DFT results

Gd2SiO5 (P21/c) / DFT (r2SCAN) / density ρ 6.77 g cm⁻³ / signed distance to the hull of all other phases (positive above) -40 meV/atom / E_coh per atom 6.93 eV atom⁻¹; vs expt.: density = 6.7 g/cm³ (scintillator)
Ra2BiO3I (P21/m) / r2SCAN+rVV10 / magnetic moment 0.0 Bohr magnetons per atom
CdTe / DFT (PBE) / density ρ 5.50 g cm⁻³ / signed distance to the hull of all other phases (positive above) -304 meV/atom / E_coh per atom 2.04 eV atom⁻¹; vs expt.: density = 5.85 g/cm³ (300 K), cohesive energy = 2.2 eV per atom
Cs2IrH5 (P4/mmm) / DFT (r2SCAN) / formation enthalpy -0.3 eV atom⁻¹